Calculated properties

hybrid DFT (HSE06) predicts that SbOI (Pnma, No. 62) has a calculated direct band gap of 1.92 eV.